DFT results

Formula, Symmetry, Theory, Result
andalusite (Al2SiO5), -, r²SCAN, average Bader volume of Al 3.3 Å3; average Bader volume of Si 2.7 Å3; average Bader volume of O 14.7 Å3
Ca2Pt3InSi4, P-4m2, r²SCAN, average Bader volume of Ca 13.2 Å3; average Bader volume of Pt 26.2 Å3; average Bader volume of In 18.6 Å3; average Bader volume of Si 14.8 Å3
Sc3Ag9Zn2, Immm, r²SCAN, average Bader volume of Sc 12.2 Å3; average Bader volume of Ag 21.4 Å3; average Bader volume of Zn 14.7 Å3
TcSi, P213, r²SCAN, average Bader volume of Tc 15.1 Å3; average Bader volume of Si 11.6 Å3
dititanium carbide, Pnma, r²SCAN, average Bader volume of Ti 12.6 Å3; average Bader volume of C 14.6 Å3
Co3GaGe2, P6/mmm, r²SCAN, average Bader volume of Co 11.7 Å3; average Bader volume of Ga 16.3 Å3; average Bader volume of Ge 15.5 Å3
CsTl2InCl6, R-3, r2SCAN+rVV10, average Bader volume of Cs 38.5 Å3; average Bader volume of Tl 35.2 Å3; average Bader volume of In 13.4 Å3; average Bader volume of Cl 32.7 Å3
RhPt3In2, Pmc2_1, r²SCAN, average Bader volume of Rh 16.3 Å3; average Bader volume of Pt 18.3 Å3; average Bader volume of In 13.7 Å3
BiCdO2Br, P21/m, r2SCAN+rVV10, average Bader volume of Bi 21.7 Å3; average Bader volume of Cd 15.9 Å3; average Bader volume of O 13.7 Å3; average Bader volume of Br 33.6 Å3
Na5InO4, Pmmn, r²SCAN, average Bader volume of Na 9.4 Å3; average Bader volume of In 17.2 Å3; average Bader volume of O 22.0 Å3
Nd3N2SeBr, Pnma, r2SCAN+rVV10, average Bader volume of Nd 20.5 Å3; average Bader volume of N 17.4 Å3; average Bader volume of Se 38.8 Å3; average Bader volume of Br 35.3 Å3
Zr3Zn3Al2, Cmcm, r²SCAN, average Bader volume of Zr 16.8 Å3; average Bader volume of Zn 21.6 Å3; average Bader volume of Al 14.0 Å3
FeCo6, C2/m, r²SCAN, average Bader volume of Fe 10.6 Å3; average Bader volume of Co 11.2 Å3
K2CaCr2O8·2H2O, P-1, r²SCAN, average Bader volume of K 19.5 Å3; average Bader volume of Ca 12.0 Å3; average Bader volume of Cr 7.3 Å3; average Bader volume of O 18.1 Å3; average Bader volume of H 1.6 Å3
V6PdPt, Pm-3, r²SCAN, average Bader volume of V 11.2 Å3; average Bader volume of Pd 20.2 Å3; average Bader volume of Pt 22.6 Å3
CaTa2O(P4O13)(P2O7), C2/m, r²SCAN, average Bader volume of Ca 12.1 Å3; average Bader volume of Ta 9.1 Å3; average Bader volume of P 2.8 Å3; average Bader volume of O 17.2 Å3
Pd2Si, Pnma, r²SCAN, average Bader volume of Pd 16.0 Å3; average Bader volume of Si 10.6 Å3
YIrBi, F-43m, r2SCAN+rVV10, average Bader volume of Y 15.6 Å3; average Bader volume of Ir 28.1 Å3; average Bader volume of Bi 29.2 Å3
Sm2Cu(SO4)2(TeO3)2, P-1, r2SCAN+U, average Bader volume of Sm 15.1 Å3; average Bader volume of Cu 8.9 Å3; average Bader volume of Te 18.3 Å3; average Bader volume of S 3.5 Å3; average Bader volume of O 14.8 Å3
BiMnS2Br, C2/m, r²SCAN, average Bader volume of Bi 23.0 Å3; average Bader volume of Mn 12.0 Å3; average Bader volume of S 25.9 Å3; average Bader volume of Br 31.9 Å3
Sb2AsSe, Cm, r2SCAN+rVV10, average Bader volume of Sb 25.9 Å3; average Bader volume of As 25.6 Å3; average Bader volume of Se 26.9 Å3
C16H17AlBrNS, P-1, r2SCAN+rVV10, average Bader volume of N 14.0 Å3; average Bader volume of H 6.8 Å3; average Bader volume of Al 4.8 Å3; average Bader volume of C 11.4 Å3; average Bader volume of S 25.4 Å3; average Bader volume of Br 34.1 Å3
Y3CuGa2, Pnma, r²SCAN, average Bader volume of Y 18.6 Å3; average Bader volume of Cu 20.7 Å3; average Bader volume of Ga 31.8 Å3
NaLiY2S4, Imma, r²SCAN, average Bader volume of Na 8.8 Å3; average Bader volume of Li 4.2 Å3; average Bader volume of Y 14.2 Å3; average Bader volume of S 32.9 Å3
Ce2Ir3Be, R-3m, r²SCAN, average Bader volume of Ce 17.3 Å3; average Bader volume of Ir 21.6 Å3; average Bader volume of Be 2.8 Å3
Mg14GaBi, P-6m2, r²SCAN, average Bader volume of Mg 13.4 Å3; average Bader volume of Ga 47.2 Å3; average Bader volume of Bi 52.2 Å3
C15H10Cl2O, P-1, r2SCAN+rVV10, average Bader volume of C 10.3 Å3; average Bader volume of H 6.0 Å3; average Bader volume of O 18.2 Å3; average Bader volume of Cl 30.6 Å3
La8MgCo4, C2/m, r²SCAN, average Bader volume of La 30.1 Å3; average Bader volume of Mg 48.3 Å3; average Bader volume of Co 25.0 Å3
CaMgIn2, Fm-3m, r²SCAN, average Bader volume of Ca 14.7 Å3; average Bader volume of Mg 8.7 Å3; average Bader volume of In 38.7 Å3
TiSn7O16, Immm, r²SCAN, average Bader volume of Ti 7.0 Å3; average Bader volume of Sn 9.9 Å3; average Bader volume of O 13.1 Å3
Ti3Nb2Si4, P2_1/c, r²SCAN, average Bader volume of Ti 10.1 Å3; average Bader volume of Nb 15.6 Å3; average Bader volume of Si 18.6 Å3
VAu4, I4/m, r²SCAN, average Bader volume of V 10.7 Å3; average Bader volume of Au 18.6 Å3